Computed values

Crystal  Symmetry  Case  Functional  Minimum Ar–Al interatomic distance in charge state 0 [Å]
ordered Ga0.875Al0.125As  F-43m, No. 216  argon in an interstitial position, an ordered alloy  r²SCAN  2.54